Simulation summary

formula & symmetry & case & theory & remark & result \\
\hline
low-cristobalite SiO$_2$(101) with 4.9 single silanol groups per square nanometre & - & reaction Sn-O-H* + Hf(NMe2)4 → Sn-O-Hf(NMe2)3* + HNMe2 (next cycle's ligand exchange; following O-H* + SnCl4 → O-SnCl3* + HCl and then O-SnCl3* + H2O → O-SnCl2(OH)* + HCl and then O-SnCl2(OH)* + H2O → O-SnCl(OH)2* + HCl and then O-SnCl(OH)2* + H2O → O-Sn(OH)3* + HCl; the grafted Sn is bonded to one O and one OH of the surface), 1.63 nm² cell & r2SCAN+rVV10 & - & ΔZPE_ads before reaction 0.03 eV \\
bare, unpassivated (110) RuAl & - & surface Ru atom (bonded to 6 Al and 4 Ru, and to Si and Cl of the adsorbate; 0.2 Å above the adsorbate-free surface's top heavy atom) beside reacted SiHCl3 (split into Cl2Si (on Ru), H (on Ru) and Cl (on Al and Ru)), coverage 1.00 per nm² & r2SCAN ΔSCF on r2SCAN+rVV10 geometries & its lab check passed, but had no case like this; its calibration, in a metal, may not carry over; other products may be lower & Fermi-referenced Ru 3d5/2 XPS binding energy calibrated to a single measured peak 278.98 eV \\
clean C54 TiSi$_2$(001) surface & - & Cl atom (in Cl3Si; bonded to Si) of reacted SiCl4 (split into Cl3Si (on Si and Ti) and Cl (on Ti)), coverage 0.64 per nm² & r2SCAN ΔSCF on r2SCAN+rVV10 geometries & not checked against measurements; the thin slab distorts; the surface is metastable, as it has a lower form; other products may be lower & Cl 2p3/2 core-level shift (CLS) from Cl bound to Si in gas-phase SiCl$_4$ after conversion to the vacuum scale by adding the adsorbate-free surface's work function -2.89 eV; Cl 2p3/2 initial-state shift vs. Si-bound Cl in SiCl$_4$(g), adsorbate-free surface work function added -0.48 eV; core-hole screening part of the Cl 2p3/2 CLS relative to Cl bonded to Si in an isolated SiCl$_4$ molecule, with the pre-adsorption surface work function added to the binding energy -2.41 eV \\
isolated slab with 6 metal-atom layers built from bulk non-polar Pbcn ZrO$_2$ in the (001) orientation & - & indexed on a 5.0 × 5.6 × 5.2 Å cell, with 1 H2O taken up on each face per 28 Å² cell & r2SCAN on r2SCAN+rVV10 geometries & the same calculation in r2SCAN+rVV10 missed its lab check; the Pbcn crystal isn't quite a minimum; it may have no barrier to the lower form; only metastable & γ$_{surf}$ (mean of both faces, relative to the crystal and free H2O at 0 K) 0.77 J m⁻² \\
AlN:P (wurtzite, 2.08% of anion sites substituted) & - & stress-free, Al48PN47 cell & HSE06 & this method missed its lab check & calculated bandgap energy (counting any defect levels) 4.72 eV \\
Σ3 (55-1)/(117)[1-10] asymmetric tilt grain boundary in fluorite NiSi2 & - & - & GGA-PBEsol & not checked against measurements; the cut leaves faces that lie above the crystal's plain ones & work of separation per unit area 2.48 J m⁻² \\
amorphous phase of InGaZnO$_4$ (270 K/ps quench) & - & O atom (bonded to 2 Ga and 1 Zn; 3.98 Å from the defect) at interstitial H (charge -1; as a hydroxyl; nearest metals Ga at 2.2 Å, Ga at 2.3 Å, Ga at 2.6 Å, Zn at 2.7 Å and Ga at 2.8 Å) & LAK on r2SCAN geometries & such values missed their lab check; a learned potential made the glass; metals trap two of the electrons, and in HSE06 such forms are almost never as stable as charge +1; includes a lasting rearrangement of the glass & NQCC C_Q for ¹⁷O 4.64 MHz \\
MeNH2 adsorbed on hydroxylated anatase TiO2(001), with 4.7 terminal OH per nm² & - & coverage 0.78 per nm², intact & rev-vdW-DF2//r2SCAN+rVV10 & not checked against measurements; the real surface's reconstruction is left out; at best metastable, as a reacted form is lower in r2SCAN+rVV10 & energy of adsorption, negative when adsorption is favorable -0.95 eV \\
wurtzite ZnO & P63mc & Cu on Zn's site next to N on O's site, charge +2, spin 1, about Cs symmetry, nucleus: O with 1 Cu at 1.85 Å and 3 Zn at 1.96 to 2.00 Å, 2.99 Å from the atom with the most spin, mean of 2 alike & r2SCAN on HSE06 geometries & - & ¹⁷O quadrupole coupling constant -1.14 MHz; net unpaired spin inside the atomic Voronoi polyhedron 0.075 electrons \\
amorphous In-Ga-Zn-O (In:Ga:Zn = 3:1:2) & - & O atom (neighbours Ga at 1.95 Å (which has 5 O), In at 2.05 Å (5 O), In at 2.15 Å (6 O), In at 2.35 Å (4 O); 2.9 Å from the defect) at an O vacancy (charge 0; the missing O was bonded to 3 In and 1 Zn; nearest metals Zn at 1.6 Å, In at 1.9 Å, In at 2.5 Å, In at 2.9 Å and In at 3.1 Å) & HSE06 ΔSCF on r2SCAN geometries & not checked against measurements; a learned potential made the glass; it may ionize in a larger cell & ΔE$_B$(O 1s) with respect to the pristine-film O average -0.04 eV \\
InGaZnO$_4$:Ca (R3m, 25% substitution on the Zn site, [Ca] = 3.1×10²¹ cm⁻³) & - & crystal with Ga and Zn in separate layers, periodic array of neutral dopants, at the undoped r2SCAN lattice, no spin-orbit coupling & r²SCAN & not checked against measurements & dopant scattering strength for electrons 2.69 eV from the band edge at scattering vector 1.12 Å⁻¹, as rms matrix element times cell volume 29 eV Å³ \\
N_O defect in a-In-Ga-Zn-O with a cation ratio of In:Ga:Zn = 5:1:3 & - & at an O site originally bonded to In at 2.07 Å, Zn at 2.15 Å, In at 2.23 Å, In at 2.34 Å & HSE06 & a learned potential made the glass; not checked against measurements, and a related check on crystals missed; the RPA puts such levels lower in energy; one site in one model; may include the glass's own relaxation & (+1/-1) transition level below the conduction band 0.42 eV \\
NiSi (nickel monosilicide) & Pmmn & (110) top surface, current in that plane and perpendicular to [1-10], single crystal with fully diffuse surfaces, with the a axis shorter than b & r2SCAN + a Boltzmann size-effect model & not checked against measurements; its bulk resistivity comes from a calculation that missed its lab check & resistivity of a 5 nm wide square wire at 295 K 19.8 uOhm cm; resistivity of a 10 nm wide square wire at 295 K 13.6 uOhm cm; resistivity of a 20 nm wide square wire at 295 K 10.3 uOhm cm \\
Ir(111) slab, initially bare, with Cl surface coverage of 1.3 atoms per square nanometre & - & reaction 1/2 Cl2(g) → Cl(surface), 0.76 nm² cell & rev-vdW-DF2//r2SCAN+rVV10 & r2SCAN+rVV10 missed its lab check & integral reaction energy at this coverage, averaged from zero coverage -1.78 eV \\
amorphous Ga-Zn mixed oxide with a molar Ga-to-Zn ratio of 1:2 & - & Zn atom (neighbours O at 1.92, 1.92, 2.02 and 2.32 Å; nearest metal Ga at 2.87 Å; 2.09 Å from the defect) at an O vacancy (charge +1; the missing O was bonded to 4 Zn; nearest metals Zn at 1.7 Å, Zn at 2.1 Å, Zn at 2.1 Å, Zn at 2.6 Å and Zn at 3.2 Å) & HSE06 on r2SCAN geometries & a learned potential made the glass; this form is never the stable one in HSE06 & s-projected atomic spin population (PAW sphere) 0.004 electrons; spin-up minus spin-down p occupancy of the atom's PAW sphere 0.010 electrons; on-site d spin population (PAW sphere) 0.015 electrons \\
polar orthorhombic (Pca21) Hf$_{0.5}$Zr$_{0.5}$O$_2$ with Ce on 6.25% of the cation sites & - & clamped to the polar phase's (111) plane at 0% biaxial strain, in its own lowest orientation, one quasi-random Hf15Zr15Ce2O64 cell & r²SCAN & not checked against measurements & relative energy with respect to the ferroelectric Pca2_1 film 0.0 meV per formula unit \\
gas-phase ion-pair formation e⁻ + SeMe(NHMe) → SeMe⁻ + NHMe⁺ (rearranged) + e⁻ & - & - & r2SCAN-D4//ωB97X-D3(BJ) & not checked against measurements & E$_{th}$ (thermochemical, 0 K) 6.56 eV \\
bare (110) face of tungsten & - & reaction Hf(NMe2)4 → Hf(NMe2)3* + NMe2* (Hf(NMe2)4 = tetrakis(dimethylamido)hafnium) at a full inhibitor layer of acetylacetone (enol) (bound by Hacac → C5H7O2* + ½ H2; 2.7 per nm²), 1.48 nm² cell, gas at 10 Pa & transition-state theory on r2SCAN+rVV10 & not checked against measurements; an unconfirmed saddle; the inhibitors move aside, over an unknown barrier; the product can fall back, so it assumes a further step that takes 1 s; with estimated vibrations & log10 of the site-normalised net rate (s⁻¹) at 150 °C, parallel reactions not considered -21.2; log10 of the site-normalised net rate (s⁻¹) at 250 °C, parallel reactions not considered -18.6; log10 of the site-normalised net rate (s⁻¹) at 350 °C, parallel reactions not considered -18.3 \\
an isolated pair of neutral Rh and Ir atoms & - & lowest electronic state found, spin-unrestricted & scalar-relativistic r2SCAN & - & 2M_S at R = 1.1 Å 2; 2M_S at R = 1.2 Å 2; 2M_S at R = 1.3 Å 0.00; 2M_S at R = 1.4 Å 0.00; 2M_S at R = 1.5 Å 2; 2M_S at R = 1.6 Å 2 \\
gas-phase dissociative electron attachment e⁻ + HfEt(NMe2)2 → Hf(NMe2)2⁻ + C2H5 & - & - & PBE0-D3(BJ)//ωB97X-D3(BJ) & not checked against measurements & E$_{th}$ (thermochemical, 0 K) 2.70 eV \\
CH2C(CH)N adsorbed on Si-terminated CoSi2(111) & - & - & RPBE//rev-vdW-DF2 & the same calculation in rev-vdW-DF2 missed its lab check & reaction energy to form it from the gases CH$_4$, NH$_3$ and H$_2$ 4.81 eV \\
bare Au(111) & - & ordered monolayer of the phosphonic acid C12H27O3P (R-PO(OH)2 → RPO3* + H2, R = dodecyl), 4.58 molecules per nm², 1 per cell & rev-vdW-DF2 & without the herringbone reconstruction & n(gauche) for the tail bonds 0 per cell; average number of bonds to the surface 3 per molecule; average O(molecule)–Au(surface) bond distance 2.13 Å \\
the aqueous equilibrium [Fe(NH3)(H2O)5]³⁺ ⇌ [Fe(NH3)(OH)(H2O)4]²⁺ + H⁺ & - & - & ωB97M-V/SMD//B3LYP-D4 with 12 explicit outer waters & this method missed its lab check; the method's mean absolute error on like measurements is 1.6 log units & ionisation constant pKa at 25 °C 1.2; ΔG° of reaction at 25 °C 6.7 kJ/mol \\
Σ3 (111)[1-10] symmetric tilt grain boundary in bcc Mo & - & pulled along its normal at 0 K with the lateral lattice held, 30-site bicrystal 4.5 Å across at its narrowest with boundaries 14 Å apart, 450 eV cutoff, strain counted from the clean bicrystal's length & r²SCAN & - & distance between the Mo-Mo neighbours that the load stretches most (at 0% strain) 2.86 Å; largest interstitial hole radius at 0% strain, measured to the nearest atom centre 2.1 Å \\